Computed values

| crystal | space group | case | theory | result |
|---|---|---|---|---|
| rhombohedral Sr3ZnPtO6 | R-3c, no. 167 | (01-12) surface plane, O termination above SrZn, from the bulk band edges | HSE06 | electron affinity χ 1.3 eV |
| alpha-Nb2C | Pnma, no. 62 | (101) surface plane, Nb termination above Nb and Nb | r2SCAN | tensile surface stress τ averaged over in-plane directions 2.0 N/m |